First-principles data

When the gas-phase reaction BF3 → BF2 + F is calculated with a collision-limit estimate on PBE0-D3(BJ) (remark: not checked against measurements), the common logarithm of an upper bound on the high-pressure-limit rate constant in s⁻¹ at 200 °C is -58.4, the common logarithm of an upper bound on the high-pressure-limit rate constant in s⁻¹ at 300 °C is -45.1 and the common logarithm of an upper bound on the high-pressure-limit rate constant in s⁻¹ at 400 °C is -35.7.
We ran r²SCAN-D4//ωB97X-D3(BJ) on the gas-phase dissociative ionization e⁻ + Ti(vinyl)(OMe)3 → Ti(vinyl)(OMe)2⁺ (rearranged) + OCH3 + 2 e⁻ (remark: not checked against measurements) and found that its thermodynamic threshold (T = 0 K) is 10.43 eV.
When wurtzite GaN with Zn on 8.33% of the cation sites and Si on 8.33% of the cation sites ((0001) film at 0% biaxial strain, one quasi-random Ga40Zn4Si4N48 cell, single domain) is calculated with LDA (remark: not checked against measurements), the e33 piezoelectric coefficient is 0.78 C/m2, the e31 piezoelectric coefficient is -0.48 C/m2, the e15 piezoelectric coefficient is -0.31 C/m2 and the e31,f piezoelectric coefficient of a substrate-clamped film is -0.68 C/m2.
When the step along [-12-10] (that of faces tilted towards (0001)) on the (10-11) surface of Ru (space group P63/mmc) (unreconstructed, terrace ending in a close pair of planes, one layer high, from the vicinal (10-12) surface with terraces 6.0 Å wide, second lowest-energy edge termination in PBEsol, whose least coordinated atom is Ru with 7 neighbours) is calculated with RPBE on rescaled PBEsol geometries (remark: such dipoles came out smaller than the few measured ones), the step-edge dipole p<sub>step</sub> per unit cell along the step (positive if the work function drops) is 0.192 D.